Calculated properties

Crystal  Space group  Case  Functional  Remark  Formation energy [eV]
TaNbC2  R-3m  neutral Nb vacancy, 32-atom cell, from the pure elements  PET-OMat-S (machine-learned potential)  -  3.90
BaAl4  I4/mmm  neutral vacant aluminum site (4-fold site), Al-rich chemical potentials, 25 atoms per supercell, biaxial ε_∥ = +1.5% in (001)  revPBE+D3(BJ)  doubtful: it includes the strain energy of another functional's geometry  1.31